DFT results

| Compound | Symmetry | System | Functional | Remark | Result |
|---|---|---|---|---|---|
| vapor-phase exchange reaction [Pt(acac)2] + SiH₂I₂ → [Pt(acac)I] + SiH₂IOC(CH₃)(CHC(CH₃)(O)) | - | acac: acetylacetonate | ωB97X-D3(BJ) | - | bond length r(Pt–O) (reactant 1, reacting bond) 1.99 Å; Pt–O Mayer bond order in the first reactant (reacting bond) 1.21; Hirshfeld partial charge on the Pt atom of the first reactant 0.34 e; bond distance d(Si–I) (reactant 2, reacting bond) 2.41 Å; Mayer bond order (MBO) of the reactive Si–I bond in the second reactant 1.18; Hirshfeld charge on Si in the second reactant 0.24 e |
| cubic In₂O₃ | - | gallium dopant on an indium site paired with a nitrogen dopant on an oxygen site, charge +2, spin 1/2, on the In site with 6 O at a mean 2.19 Å, about C1 symmetry, nucleus: In with 6 O at 2.10 to 2.26 Å, 3.15 Å from the atom with the most spin | PBEsol on HSE06 geometries | - | indium-115 quadrupole coupling constant eQV_zz/h 186 MHz; Voronoi atomic spin population ρ 0.007 electrons |
| bare, unpassivated amorphous InGaZnO₄ | - | C atom (in a molecule with no bond to the surface; bonded to 3 H and Si; C-Si 1.86 Å; one of 3 alike) of intact adsorbed SiMe4, areal coverage of 0.86 per square nanometer | r2SCAN ΔSCF on r2SCAN+rVV10 geometries | not checked against measurements; one small patch, and a learned potential made the glass | core-level C 1s binding-energy shift (relative to C bonded to 3 H and Si in gaseous SiMe4) 0.42 eV; initial-state part of the C 1s shift (relative to C bonded to 3 H and Si in gaseous SiMe4) 1.23 eV; final-state (screening) part of the C 1s shift (relative to C bonded to 3 H and Si in gaseous SiMe4) -0.81 eV |
| ferroelectric orthorhombic HfO₂ | - | carbon dopant on an oxygen site paired with a zirconium dopant on a hafnium site, S = 1/2 center of charge +1 and roughly C1 symmetry, on the O site coordinated by 4 Hf at 2.18 Å on average | HSE06 hybrid DFT | the electron may be partly the host's own | spin population summed over all C atoms 0.65 electrons; spin population summed over all Hf atoms 0.10 electrons; spin population summed over all O atoms 0.25 electrons; spin population summed over all Zr atoms 0.00 electrons |
| reaction TiCpCl3* + H* → TiCpCl2* + HCl* on Si-terminated C54-TiSi2(111) precovered with 13.9 H per nm² | - | surface cell area 1.36 nm² | r2SCAN+rVV10//rev-vdW-DF2 | the same calculation in rev-vdW-DF2 missed its lab check on clean surfaces' barriers; the surface itself rearranges; may include a further rebuilding of the surface; the clean surface's value is doubtful; it binds differently on the clean surface | TS energy shift, covered minus clean surface, gas-referenced 0.64 eV |
| Ga-Zn-O in the amorphous phase (Ga:Zn at. ratio 5:1) | - | Ga atom (bonded to 5 O; 3.89 Å from the defect) at an O vacancy with one H 3.9 Å away (charge -1; as H on metal; the missing O was bonded to 2 Ga and 2 Zn; the metals nearest to the vacant site are Ga at 1.4 Å, Ga at 1.7 Å, Ga at 2.1 Å, Ga at 3.0 Å and Ga at 3.6 Å) | r2SCAN meta-GGA | such values missed their lab check; a learned potential made the glass; metals trap two of the electrons | C_Q(⁷¹Ga) 13.6 MHz; ηQ 0.74 |
| Ru(0001), with a quarter layer of O in hcp hollows (2×2) | - | band of the Ru-C stretch of CH3 bonded to Ru (one mode per cell) at the reacting site after the step InMe3 → InMe2* + Me*, 1.0 nm² cell | rev-vdW-DF2 | not checked against measurements; the product may have lower forms | integrated IR absorption intensity per cell, polarised along the surface normal 2.6 km/mol |
| wurtzite GaN | P63mc | Ge on Ga's site next to a vacancy of Ga, net spin 1 μB at charge -1 and 0 μB at charge -2 | HISS | from an extrapolated curve; such barriers missed their lab check, and real ones can be far lower | classical barrier to hole trapping by the defect in charge state -2, from configuration-coordinate curves 1.06 eV |
| alpha-cristobalite SiO₂ (101) surface carrying 4.9 × 10¹⁴ single silanols/cm² | - | band of the antisymmetric N-C stretch of CH3 bonded to N (mixed with the rock of CH3 bonded to N; 3 modes per cell) at the reacting site after the step Zr-O-H* + Hf(NMe2)4 → Zr-O-Hf(NMe2)3* + HNMe2 (earlier: ZrCl4 binds at O-H and loses Cl as HCl, then H2O replaces the grafted group's Cl with OH, releasing HCl (three times)), cell area 1.6 nm² | rev-vdW-DF2 | such values missed their lab check in r2SCAN+rVV10; the product may have lower forms | intensity-weighted band centre (harmonic) 1129 1/cm |
| hexagonal La2O3 | P-3m1 | Sn on La's site, net spin 1 μB at charge 0 and 0 μB at charge -1 | r2SCAN + one-dimensional multiphonon theory with HSE06 coupling | one charge is never the lowest (negative U); other routes probably dominate; such values missed their lab check badly, and real capture can be far faster | σn (direct multiphonon, 300 K, q = 0) 1.5e-21 cm² |
| clean (110) surface of GaAs | - | O atom (bonded to O, and to As of the surface) of intact adsorbed O2, areal coverage of 0.74 per square nanometer | HSE06 ΔSCF on r2SCAN+rVV10 geometries | not checked against measurements; a bond of the surface opens; less sure, as electrons probably drifted into a level that the hole pulls down | O 1s binding energy shift relative to O bonded to 2 H in gas-phase H₂O -3.10 eV |
| transition state in the aqueous cleavage of the Ga-O bond of Ga(OH)2(H2O)-OZn(OH)(H2O)2 (a cluster model of an oxide of In, Ga, Zn or Sn, such as IGZO or ITO) by H3PO4 | - | 3 further explicit waters, etchant at 1 mol/L, direct path with no adduct; at this point: Ga-O forms, Ga-O breaks and H transfer | ωB97M-V/SMD//B3LYP-D4 | - | Wiberg index of the scissile Ga–O bond to the leaving group 0.38; IAO net charge q(Ga) of the central atom 1.27 e; net atomic charge of the leaving O from IAO population analysis -0.82 e; Wiberg bond order of the Ga–O bond being formed 0.36 |